Computed values

Formula & Space group & System & Functional & Remark & Result \\
\hline
cubic gold dialuminide & Fm-3m & Ag diffusion via vacancies, substituting for Al, as a complex with a vacant Al site & r²SCAN & - & silver Bader net charge in the minimum-energy state -0.13 e; local magnetic moment on Ag in the most stable configuration 0 Bohr magnetons; ΔV_rel (ground state) 0.6 Å^3; shortest Ag-Au distance in the lowest-energy state 2.74 Å; shortest Ag-Al distance in the lowest-energy state 2.97 Å \\
hexagonal molybdenum monocarbide & P-6m2 & Ag diffusion via vacancies, substituting for C, as a complex with a vacant C site & r²SCAN & - & net Bader charge of the Ag atom in the transition state -0.25 e; m_Ag at the TS 0 Bohr magnetons; defect relaxation volume in the saddle-point configuration 16.0 Å^3; minimum Ag-C distance at the transition state 2.06 Å; minimum Ag-Mo distance at the transition state 2.33 Å \\
hexagonal niobium(III) nitride & P-6m2 & Ag diffusing interstitially & r²SCAN & - & net Bader charge of the Ag atom in the transition state 0.03 e; m_Ag at the TS 0 Bohr magnetons; defect relaxation volume in the saddle-point configuration 28.5 Å^3; minimum Ag-N distance at the transition state 2.00 Å; minimum Ag-Nb distance at the transition state 2.32 Å \\
interstitial Ag in a-SiN:H with 20 at.% H & - & charge state -1, averaged over the lowest-energy site in each cell & r²SCAN & the glass is a bond-switching model & net Bader charge of Ag 0.23 e; N↑ − N↓ 0.0 Bohr magnetons \\